First-principles data

orthorhombic B3NP2 (Imm2)
functional: PET-MAD-S 1.6 (machine-learned potential)
E_form: -0.4 eV atom⁻¹

tetragonal RbBaBi (P4/nmm)
functional: PET-OMat-S+D3(BJ) (machine-learned potential)
E_form: -0.6 eV atom⁻¹

cubic Li2CuP (F-43m)
functional: DFT (r2SCAN)
E_form: -0.6 eV atom⁻¹

monoclinic SnHfSi2O8 (C2/m)
functional: DFT (r2SCAN)
E_form: -2.7 eV atom⁻¹

trigonal Cd3SSe2 (P3m1)
functional: DFT (r2SCAN)
E_form: -0.8 eV atom⁻¹

LaRuIrGa2 (I-4m2)
functional: SOGGA
E_form: -0.6 eV atom⁻¹

cubic Sc3WO (Pm-3m)
functional: DFT (r2SCAN)
E_form: -1.1 eV atom⁻¹

rhombohedral La2SnN (R-3m)
functional: hybrid DFT (HSE06)
remark: doubtful: it includes the strain energy of another functional's geometry
E_form: -1.0 eV atom⁻¹

TaPtSi (Pnma)
functional: DFT (r2SCAN)
E_form: -0.7 eV atom⁻¹

Ti4PdInC2 (P-6m2)
functional: PET-OMAD-S (machine-learned potential)
E_form: -0.8 eV atom⁻¹

tetragonal MgZn4Se5 (I-4m2)
functional: DFT (LDA)
E_form: -0.8 eV atom⁻¹

hexagonal Ti2AuNiAl2 (P-6m2)
functional: PET-OMat-S (machine-learned potential)
E_form: -0.5 eV atom⁻¹

trigonal HfTi3C2As2 (P3m1)
functional: DFT-PBEsol
E_form: -1.0 eV atom⁻¹

orthorhombic NbNi2 (Cmcm)
functional: DFT (LDA)
remark: doubtful: it includes the strain energy of another functional's geometry
E_form: -0.2 eV atom⁻¹

Al3PAsSb (P3m1)
functional: N12
E_form: -0.2 eV atom⁻¹

2H-SnS2 (P-3m1)
functional: DFT (LDA)
remark: doubtful: it includes the strain energy of another functional's geometry
E_form: -0.5 eV atom⁻¹
expt.: formation enthalpy = -154 kJ/mol (298 K)

monoclinic FePTe (P21/c)
functional: DFT (LDA)
remark: doubtful: it includes the strain energy of another functional's geometry
E_form: -0.6 eV atom⁻¹

tetragonal NaHgPS4 (I-4)
functional: DFT (r2SCAN)
E_form: -0.6 eV atom⁻¹

rhombohedral CdHg6Se7 (R3m)
functional: DFT (r2SCAN)
E_form: -0.3 eV atom⁻¹

CrRh4 (I4/m)
functional: DFT-PBEsol
E_form: -0.1 eV atom⁻¹

tetragonal MgCdZn2S4 (I-42m)
functional: vdW-DF2
E_form: -1.1 eV atom⁻¹

tetragonal Rb3CdH5 (I4/mcm)
functional: r2SCAN+D4
E_form: -0.3 eV atom⁻¹

rhombohedral Hf2OSe (R3m)
functional: hybrid DFT (HSE06)
E_form: -1.5 eV atom⁻¹

tetragonal LaY2HfO (P4/mmm)
functional: SevenNet-0 (machine-learned potential)
remark: doubtful: it relaxed to a cell whose proportions differ from the given one's by over 8%
E_form: -1.0 eV atom⁻¹